DFT results

monoclinic Ag2 Cl6 S1 (C2/m, No. 12) / GGA-PBEsol / electron effective mass m*: 0.75 m_0